* CaIn2Si2 (P2): GGA-PBE DOS within ~0.4 eV of EF 0.206 states/eV per atom
* delafossite silver aluminate (R-3m), Mg_Al center, 1 in 7: r²SCAN ΔE_sub 2.64 eV
* In2Al8P5Sb5 (Cm): GGA-PBEsol heat of formation -0.25 eV/atom
* (10-10) rhombohedral AlCu surface (R-3m), 5.6 Å film: MACE-MPA-0 (machine-learned potential) surface energy per unit area 1.03 J/m^2
* Pb3Sn2S2Te3 (C2): GGA-PBEsol a-axis lattice constant 7.581 Å, unit-cell edge length b 21.85 Å, length of lattice vector c 4.333 Å, volumetric mass density 7.359 g/cm³, mean nearest-neighbor separation 2.997 Å, mean bond length at the S site for 6-fold coordination 2.997 Å
* monoclinic In₃GaTe₂Se₂ (Cm): HSE theoretical minimum direct band gap 0.644 eV
* cubic nickel (Ni) (Fm-3m), (111) slab, 8.1 Å film: GGA-PBE work function φ 5.06 eV; vs observed: work function = 5.22 eV (fcc, single crystal, (111) face, thermionic emission)
* cubic Ti₂MoNi (Fm-3m): DFT-LDA DOS within ~0.4 eV of EF 0.654 states/eV per atom